Calculated properties

Crystal, Case, Theory, Remark, Result
a-InGaZnO (In:Ga:Zn = 4:1:1), "O atom (bonded to 1 In, 1 Ga and 1 Zn; 1.88 Å from the defect) at interstitial H (charge -1; as a hydroxyl; nearest metals Zn at 2.2 Å, In at 2.4 Å, In at 2.6 Å, Ga at 2.7 Å and Zn at 3.2 Å)", LAK on r²SCAN geometries, "such values missed their lab check; a learned potential made the glass; the structure isn't a minimum in HSE06; metals trap two of the electrons, and in HSE06 such forms are almost never as stable as charge +1; includes a lasting rearrangement of the glass", ¹⁷O quadrupole coupling C_Q (eQV_zz/h) 4.98 MHz
amorphous In-Ga-Zn oxide (In:Ga:Zn = 1:1:2), "O atom (bonded to 3 In; 2.87 Å from the defect) at an O vacancy (charge +2; the missing O was bonded to 3 In and 1 Zn; nearest metals In at 2.1 Å, In at 2.2 Å, Zn at 2.4 Å, In at 2.8 Å and Zn at 3.5 Å)", r²SCAN, such values missed their lab check; a learned potential made the glass; includes a lasting rearrangement of the glass, ¹⁷O quadrupole coupling C_Q (eQV_zz/h) 5.71 MHz; asymmetry parameter of the nuclear quadrupole interaction 0.77
amorphous oxide of Ga and Zn in the atomic ratio 1:2, "O atom (bonded to 1 Ga and 2 Zn; 3.36 Å from the defect) at an O vacancy holding one H (charge -1; as H on metal; the missing O was bonded to 4 Zn; nearest metals Zn at 1.6 Å, Zn at 1.8 Å, Zn at 1.9 Å, Zn at 2.1 Å and Zn at 2.9 Å)", HSE06 on r²SCAN geometries, "such values missed their lab check; a learned potential made the glass; it may ionize in a larger cell; metals trap two of the electrons, and in HSE06 such forms are almost never as stable as charge +1", ¹⁷O quadrupole coupling C_Q (eQV_zz/h) 4.72 MHz
InGaZnO₄ in the amorphous phase, "O atom (bonded to 2 In, 1 Ga and 1 Zn; 3.76 Å from the defect) at interstitial H (charge -1; as a hydroxyl; nearest metals Ga at 2.6 Å, Zn at 2.6 Å, Zn at 2.7 Å, In at 3.0 Å and Ga at 3.2 Å)", r²SCAN, "such values missed their lab check; a learned potential made the glass; it may ionize in a larger cell; metals trap two of the electrons, and in HSE06 such forms are almost never as stable as charge +1; includes a lasting rearrangement of the glass", ¹⁷O quadrupole coupling C_Q (eQV_zz/h) -2.80 MHz; asymmetry parameter of the nuclear quadrupole interaction 0.38
a-InGaZnO (In:Ga:Zn = 1:1:4), "O atom (bonded to 1 In, 1 Ga and 2 Zn; 2.62 Å from the defect) at interstitial H (charge -1; as H on metal; nearest metals Zn at 1.6 Å, Zn at 1.7 Å, Zn at 2.9 Å, Ga at 3.2 Å and In at 3.5 Å)", LAK on r²SCAN geometries, "such values missed their lab check; a learned potential made the glass; usually not the lowest form at this charge; includes a lasting rearrangement of the glass; the sign means little, as η is near 1", ¹⁷O quadrupole coupling C_Q (eQV_zz/h) -2.54 MHz
Ga₂O₃ in the amorphous phase, "O atom (bonded to 3 Ga at 1.90 to 2.01 Å), melt-quench model no. 3, without defects", r²SCAN, such values missed their lab check; a learned potential made the glass, ¹⁷O quadrupole coupling C_Q (eQV_zz/h) 7.04 MHz; asymmetry parameter of the nuclear quadrupole interaction 0.29
amorphous oxide of Ga and Zn in the atomic ratio 2:1, "O atom (bonded to 3 Ga at 1.83 to 2.00 Å), melt-quench model no. 1, without defects", LAK on r²SCAN geometries, such values missed their lab check; a learned potential made the glass, ¹⁷O quadrupole coupling C_Q (eQV_zz/h) 5.15 MHz
amorphous oxide of In and Zn in the atomic ratio 1:1, "O atom (bonded to 3 In; 3.32 Å from the defect) at interstitial H (charge +1; as a hydroxyl; nearest metals In at 2.3 Å, Zn at 2.5 Å, In at 2.6 Å, In at 2.6 Å and In at 2.9 Å)", r²SCAN, such values missed their lab check; a learned potential made the glass, ¹⁷O quadrupole coupling C_Q (eQV_zz/h) 4.86 MHz; asymmetry parameter of the nuclear quadrupole interaction 0.49
amorphous In-Ga-Zn oxide (In:Ga:Zn = 1:3:6), "O atom (bonded to 1 Ga and 3 Zn; 2.47 Å from the defect) at interstitial H (charge -1; as a hydroxyl; nearest metals Zn at 2.3 Å, Zn at 2.4 Å, Ga at 2.4 Å, Zn at 2.7 Å and Zn at 2.9 Å)", LAK on r²SCAN geometries, "such values missed their lab check; a learned potential made the glass; metals trap two of the electrons, and in HSE06 such forms are almost never as stable as charge +1", ¹⁷O quadrupole coupling C_Q (eQV_zz/h) -1.85 MHz
a-InGaZnO (In:Ga:Zn = 4:2:3), "O atom (bonded to 2 In and 1 Ga at 1.83 to 2.14 Å), melt-quench model no. 2, without defects", r²SCAN with semicore states, such values missed their lab check; a learned potential made the glass, ¹⁷O quadrupole coupling C_Q (eQV_zz/h) 6.29 MHz
amorphous oxide of Ga and Zn in the atomic ratio 1:1, "O atom (bonded to 3 Ga; 3.23 Å from the defect) at an O vacancy (charge 0; the missing O was bonded to 2 Ga and 1 Zn; nearest metals Ga at 1.4 Å, Zn at 1.8 Å, Ga at 2.1 Å, Ga at 3.3 Å and Zn at 3.3 Å)", r²SCAN, such values missed their lab check; a learned potential made the glass, ¹⁷O quadrupole coupling C_Q (eQV_zz/h) 5.51 MHz; asymmetry parameter of the nuclear quadrupole interaction 0.53
amorphous In-Ga-Zn oxide (In:Ga:Zn = 10:1:1), "O atom (bonded to 3 In; 3.35 Å from the defect) at interstitial H (charge -1; as H on metal; nearest metals In at 1.7 Å, In at 2.2 Å, Zn at 2.3 Å, Zn at 3.4 Å and In at 3.5 Å)", r²SCAN, such values missed their lab check; a learned potential made the glass; usually not the lowest form at this charge; includes a lasting rearrangement of the glass, ¹⁷O quadrupole coupling C_Q (eQV_zz/h) 6.11 MHz; asymmetry parameter of the nuclear quadrupole interaction 0.30
amorphous In-Ga-Zn oxide (In:Ga:Zn = 2:1:2), "O atom (neighbours Zn at 1.95 Å (which has 3 O), Zn at 1.99 Å (4 O), In at 2.07 Å (4 O); 2.84 Å from the defect) at an O vacancy holding one H (charge +1; as H on metal; the missing O was bonded to 1 In, 1 Ga and 2 Zn; nearest metals Zn at 2.0 Å, Zn at 2.0 Å, Ga at 2.2 Å, In at 2.9 Å and Zn at 3.1 Å)", LAK on r²SCAN geometries, such values missed their lab check; a learned potential made the glass; includes a lasting rearrangement of the glass, ¹⁷O quadrupole coupling C_Q (eQV_zz/h) 2.00 MHz; asymmetry parameter of the nuclear quadrupole interaction 0.54
amorphous oxide of Ga and Zn in the atomic ratio 5:1, "O atom (bonded to 1 Ga and 2 Zn; 3.29 Å from the defect) at an O vacancy holding one H (charge +1; as H on metal; the missing O was bonded to 2 Ga and 1 Zn; nearest metals Ga at 1.9 Å, Ga at 2.0 Å, Ga at 3.2 Å, Ga at 3.3 Å and Zn at 3.5 Å)", LAK on r²SCAN geometries, "such values missed their lab check; a learned potential made the glass; the sign means little, as η is near 1", ¹⁷O quadrupole coupling C_Q (eQV_zz/h) -5.05 MHz
amorphous oxide of In and Ga in the atomic ratio 3:1, "O atom (bonded to 1 In and 2 Ga; to 2 In and 2 Ga without the defect; 2.77 Å from the defect) at an O vacancy holding two H (charge +2; as one H on metal and a hydroxyl; the missing O was bonded to 1 In and 2 Ga; nearest metals In at 1.8 Å, Ga at 1.8 Å, Ga at 2.7 Å, Ga at 2.9 Å and Ga at 3.5 Å)", LAK on r²SCAN geometries, "such values missed their lab check; a learned potential made the glass; the sign means little, as η is near 1", ¹⁷O quadrupole coupling C_Q (eQV_zz/h) -4.78 MHz
amorphous oxide of In and Zn in the atomic ratio 2:1, "O atom (bonded to 1 In and 3 Zn; 2.92 Å from the defect) at an O vacancy holding one H (charge +1; as H on metal; the missing O was bonded to 2 In and 2 Zn; nearest metals In at 2.1 Å, Zn at 2.2 Å, Zn at 2.6 Å, In at 2.6 Å and Zn at 3.3 Å)", r²SCAN, such values missed their lab check; a learned potential made the glass, ¹⁷O quadrupole coupling C_Q (eQV_zz/h) -1.68 MHz; asymmetry parameter of the nuclear quadrupole interaction 0.59
a-InGaZnO (In:Ga:Zn = 2:3:1), "O atom (bonded to 2 Ga; to 2 Ga and 1 Zn without the defect; 2.51 Å from the defect) at an O vacancy holding two H (charge 0; as two H on metals; the missing O was bonded to 1 In and 2 Ga; nearest metals Ga at 1.8 Å, In at 2.1 Å, Ga at 2.5 Å, Zn at 3.3 Å and Ga at 3.4 Å)", LAK on r²SCAN geometries, such values missed their lab check; a learned potential made the glass, ¹⁷O quadrupole coupling C_Q (eQV_zz/h) 4.48 MHz
a-InGaZnO (In:Ga:Zn = 1:2:1), "O atom (bonded to 1 In and 3 Zn; 3.11 Å from the defect) at interstitial H (charge -1; as H on metal; nearest metals Zn at 1.7 Å, In at 2.0 Å, In at 2.6 Å, Zn at 3.0 Å and Ga at 3.1 Å)", HSE06 on r²SCAN geometries, such values missed their lab check; a learned potential made the glass; usually not the lowest form at this charge, ¹⁷O quadrupole coupling C_Q (eQV_zz/h) -1.79 MHz
amorphous oxide of In and Ga in the atomic ratio 1:1, "O atom (bonded to 1 In and 3 Ga at 1.88 to 2.27 Å), melt-quench model no. 2, without defects", LAK on r²SCAN geometries, such values missed their lab check; a learned potential made the glass, ¹⁷O quadrupole coupling C_Q (eQV_zz/h) -2.72 MHz
a-InGaZnO (In:Ga:Zn = 5:1:3), "O atom (bonded to 1 In and 3 Zn; 2.61 Å from the defect) at an O vacancy holding two H (charge 0; as two H on metals; the missing O was bonded to 3 In and 1 Zn; nearest metals In at 2.0 Å, In at 2.5 Å, Zn at 2.5 Å, In at 2.7 Å and In at 2.8 Å)", HSE06 on r²SCAN geometries, such values missed their lab check; a learned potential made the glass; includes a lasting rearrangement of the glass, ¹⁷O quadrupole coupling C_Q (eQV_zz/h) -2.74 MHz
a-InGaZnO (In:Ga:Zn = 2:2:1), "O atom (bonded to 3 Ga; 2.68 Å from the defect) at interstitial H (charge -1; as H on metal; nearest metals Ga at 1.8 Å, In at 2.0 Å, In at 2.7 Å, In at 3.0 Å and Ga at 3.0 Å)", HSE06 on r²SCAN geometries, such values missed their lab check; a learned potential made the glass; usually not the lowest form at this charge, ¹⁷O quadrupole coupling C_Q (eQV_zz/h) 5.88 MHz
a-InGaZnO (In:Ga:Zn = 5:1:6), "O atom (bonded to 3 In and 1 Zn at 2.06 to 2.24 Å), melt-quench model no. 4, without defects", r²SCAN with semicore states, such values missed their lab check; a learned potential made the glass, ¹⁷O quadrupole coupling C_Q (eQV_zz/h) 2.30 MHz
In₂O₃ in the amorphous phase, "O atom (bonded to 4 In at 2.16 to 2.34 Å), melt-quench model no. 3, without defects", r²SCAN, such values missed their lab check; a learned potential made the glass, ¹⁷O quadrupole coupling C_Q (eQV_zz/h) 2.33 MHz; asymmetry parameter of the nuclear quadrupole interaction 0.72
a-InGaZnO (In:Ga:Zn = 2:1:1), "O atom (bonded to 2 In and 1 Ga; 2.65 Å from the defect) at interstitial H (charge -1; as H on metal; nearest metals Zn at 1.6 Å, In at 2.1 Å, Ga at 2.7 Å, Zn at 2.8 Å and In at 3.2 Å)", HSE06 on r²SCAN geometries, such values missed their lab check; a learned potential made the glass; usually not the lowest form at this charge, ¹⁷O quadrupole coupling C_Q (eQV_zz/h) 4.15 MHz